DFT results

ordered Ge0.5Si5.5C (R3m, no. 160) by DFT-PBE -> density of states within about 0.4 eV of the Fermi level 0.092 states/eV per atom
titanium niobium vanadium oxide Ti2NbVO8 (Pmmm, no. 47), under biaxial strain of +1% in the (100) plane by DFT-PBEsol -> density of states within about 0.4 eV of the Fermi level 0.411 states/eV per atom, spin polarisation near the Fermi level 59.31 %, largest spin moment on one atom 1.233 μB, energy relative to the unstrained cell 2.160 meV/atom, mean in-plane stress, positive in tension 3.598 GPa